{"compound": "In2Ga2S3Te", "space_group": "No. 6", "system": "substitutional mercury on the indium site (6-fold site), 1-in-8 replacement", "method": "r2SCAN", "lattice parameter a [Å]": 5.195, "lattice parameter b [Å]": 3.792, "lattice parameter c [Å]": 10.35, "average distance from the dopant site to its 6 nearest neighbors [Å]": 3.052, "volumetric strain based on volume per atom [%]": 1.195}
{"compound": "β-molybdenum digermanide", "space_group": "No. 139", "system": "substitutional zinc on the germanium site, 1-in-18 replacement", "method": "r2SCAN", "lattice parameter a [Å]": 3.309, "lattice parameter c [Å]": 8.236, "average distance from the dopant site to its 10 nearest neighbors [Å]": 2.724, "volumetric strain based on volume per atom [%]": -0.082}
{"compound": "beta-Cr2N", "space_group": "P-31m", "system": "Ti substituting for Cr, 1 in 18", "method": "r2SCAN", "lattice parameter a [Å]": 4.750, "lattice parameter c [Å]": 4.413, "average distance from the dopant site to its 3 nearest neighbors [Å]": 1.997, "volumetric strain based on volume per atom [%]": 1.292}
{"compound": "TiPtAl2", "space_group": "No. 123", "method": "r2SCAN", "lattice parameter a [Å]": 2.919, "lattice parameter c [Å]": 7.148, "ρ_calc [g/cc]": 8.096, "avg. NN distance r_NN [Å]": 2.687, "mean interatomic distance between platinum and its 12 nearest neighbouring atoms [Å]": 2.734}
{"compound": "silver indium telluride", "space_group": "No. 122", "method": "r2SCAN", "remark": "doubtful: the k-mesh, or the interpolation on it, may be too coarse", "lattice parameter a [Å]": 6.554, "lattice parameter c [Å]": 12.73, "experiment": "a = 6.43, c = 12.59 Å (chalcopyrite)"}
{"compound": "MgCd5HgTe7", "space_group": "No. 1", "system": "substitutional bismuth on the tellurium site (site 5 of 7), 1-in-14 replacement", "method": "r2SCAN", "lattice parameter a [Å]": 4.587, "lattice parameter b [Å]": 10.44, "lattice parameter c [Å]": 11.40, "average distance from the dopant site to its 4 nearest neighbors [Å]": 2.856, "volumetric strain based on volume per atom [%]": 0.373}
{"compound": "Mo2SSe3", "space_group": "No. 26", "method": "HSE06+D3", "lattice parameter a [Å]": 3.230, "lattice parameter b [Å]": 5.591, "lattice parameter c [Å]": 12.98, "ρ_calc [g/cc]": 6.530, "avg. NN distance r_NN [Å]": 2.443, "average interlayer spacing [Å]": 6.490}
{"compound": "La6Sb2AsTe3", "space_group": "No. 2", "method": "r2SCAN", "lattice parameter a [Å]": 4.559, "lattice parameter b [Å]": 9.184, "lattice parameter c [Å]": 10.26}
{"compound": "Hf5ZrCo4", "space_group": "No. 123", "method": "r2SCAN", "lattice parameter a [Å]": 3.178, "lattice parameter c [Å]": 17.07, "ρ_calc [g/cc]": 11.75, "avg. NN distance r_NN [Å]": 2.786, "shortest interatomic contact [Å]": 2.741}
{"compound": "MgHf2S4", "space_group": "No. 12", "method": "r2SCAN", "lattice parameter a [Å]": 13.90, "lattice parameter b [Å]": 3.567, "lattice parameter c [Å]": 6.171, "ρ_calc [g/cc]": 6.141, "avg. NN distance r_NN [Å]": 2.549, "lattice angle β of the conventional cell [deg]": 115.8}
{"compound": "BaLa3", "system": "(11-20)-oriented film, roughly 11 angstroms thick", "method": "PBEsol", "lattice parameter a [Å]": 6.452, "lattice parameter b [Å]": 12.61, "avg. NN distance r_NN [Å]": 3.551, "distance between the outermost atomic planes [Å]": 10.92}
{"compound": "ZrNiCuAl", "space_group": "F-43m", "system": "Fe substituting for Cu, 1 in 8", "method": "PBEsol", "lattice parameter a [Å]": 6.102, "average distance from the dopant site to its 8 nearest neighbors [Å]": 2.616, "volumetric strain based on volume per atom [%]": -0.380}
{"compound": "copper germanide", "space_group": "No. 221", "method": "r2SCAN", "lattice parameter a [Å]": 3.674, "ρ_calc [g/cc]": 8.816, "avg. NN distance r_NN [Å]": 2.598, "mean interatomic distance between germanium and its 12 nearest neighbouring atoms [Å]": 2.598}
{"compound": "fergusonite lanthanum niobate", "system": "substitutional aluminum on the niobium site, 1-in-4 replacement", "method": "r2SCAN", "lattice parameter a [Å]": 7.404, "lattice parameter b [Å]": 11.58, "lattice parameter c [Å]": 5.242, "average distance from the dopant site to its 4 nearest neighbors [Å]": 1.788, "volumetric strain based on volume per atom [%]": -0.626}
{"compound": "Fe3Sn", "space_group": "No. 194", "method": "PBEsol", "lattice parameter a [Å]": 5.351, "lattice parameter c [Å]": 4.255, "experiment": "a = 5.46, c = 4.36 Å (D0_19, phase stable 760-900 C)"}
{"compound": "tin arsenide", "space_group": "No. 107", "method": "r2SCAN", "lattice parameter a [Å]": 3.967, "lattice parameter c [Å]": 6.361, "ρ_calc [g/cc]": 6.423, "avg. NN distance r_NN [Å]": 2.704, "shortest interatomic contact [Å]": 2.704}
{"compound": "Ca3ZnO4", "space_group": "No. 31", "system": "substitutional fluorine on the oxygen site (site 3 of 3), 1-in-16 replacement", "method": "r2SCAN", "lattice parameter a [Å]": 7.730, "lattice parameter b [Å]": 6.724, "lattice parameter c [Å]": 4.743, "average distance from the dopant site to its 5 nearest neighbors [Å]": 2.481, "volumetric strain based on volume per atom [%]": 2.036}
{"compound": "HgZnSTe", "space_group": "No. 115", "system": "substitutional aluminum on the mercury site, 12.5% Al-doped", "method": "r2SCAN", "lattice parameter a [Å]": 4.236, "lattice parameter c [Å]": 12.02, "average distance from the dopant site to its 4 nearest neighbors [Å]": 2.461, "volumetric strain based on volume per atom [%]": -0.392}
{"compound": "Mg5Y6Bi", "space_group": "Immm", "method": "r2SCAN", "lattice parameter a [Å]": 5.399, "lattice parameter b [Å]": 7.530, "lattice parameter c [Å]": 16.21}
{"compound": "KTlTe5", "space_group": "No. 8", "system": "substitutional calcium on the potassium site, 1-in-4 replacement", "method": "r2SCAN", "lattice parameter a [Å]": 10.93, "lattice parameter b [Å]": 8.938, "lattice parameter c [Å]": 5.732, "average distance from the dopant site to its 9 nearest neighbors [Å]": 3.540, "volumetric strain based on volume per atom [%]": -2.183}
{"compound": "Mg2Pb5S5Se2", "space_group": "Cm", "method": "r2SCAN", "lattice parameter a [Å]": 7.100, "lattice parameter b [Å]": 4.099, "lattice parameter c [Å]": 24.00}
{"compound": "SrIn2P2", "space_group": "No. 166", "system": "substitutional cadmium on the indium site, 1-in-14 replacement", "method": "r2SCAN", "lattice parameter a [Å]": 4.143, "lattice parameter c [Å]": 26.66, "average distance from the dopant site to its 4 nearest neighbors [Å]": 2.674, "volumetric strain based on volume per atom [%]": -0.062}
{"compound": "CsIn5S8", "space_group": "C2/m", "system": "Cl substituting for S (site 3 of 4), 6.25% Cl", "method": "r2SCAN", "lattice parameter a [Å]": 19.31, "lattice parameter b [Å]": 3.885, "lattice parameter c [Å]": 9.479, "average distance from the dopant site to its 3 nearest neighbors [Å]": 2.828, "volumetric strain based on volume per atom [%]": 1.309}
{"compound": "HfTi2TaN4", "space_group": "No. 156", "system": "substitutional zirconium on the tantalum site (site 1 of 2), 25% Zr-doped", "method": "r2SCAN", "lattice parameter a [Å]": 3.010, "lattice parameter c [Å]": 21.23, "average distance from the dopant site to its 6 nearest neighbors [Å]": 2.248, "volumetric strain based on volume per atom [%]": 0.916}